First-principles data

- MgO (Fm-3m), Ti on Mg's site next to a vacancy of O, charge -1, spin 3/2, about C4v symmetry, nucleus: Mg with 5 O at 2.12 to 2.13 Å, 3.92 Å from the atom with the most spin: DD-PBE0 on HSE06 geometries ²⁵Mg nuclear quadrupole coupling constant 0.21 MHz, atomic spin population (Voronoi partitioning) -0.048 electrons